Calculated properties

Within r2SCAN + a Boltzmann size-effect model, Li2PdIn [F-43m, No. 216] ((110) single crystal, transport along [1-10], fully diffuse surface scattering (p = 0)) (remark: not checked against measurements; its bulk resistivity comes from a calculation that missed its lab check) is found to have a line resistivity at 295 K (5 nm CD, aspect ratio 1) of 26.6 μΩ-cm, a line resistivity at 295 K (10 nm CD, aspect ratio 1) of 17.2 μΩ-cm and a line resistivity at 295 K (20 nm CD, aspect ratio 1) of 12.5 μΩ-cm.

The band of the bend of SiH bonded to Si (mixed with the bend of SiH bonded to three Si; one mode per cell) at the reacting site after the step SiH2CH3* → SiH* + CH4(g) (at two bonded surface atoms (Si-SiH2CH3 and Si-H)) on otherwise H-terminated Si(110) (cell area 1.3 nm²) was studied in r2SCAN+rVV10 (remark: the product may have lower forms), where its relative contribution of the named vibration to the band equals 56 %.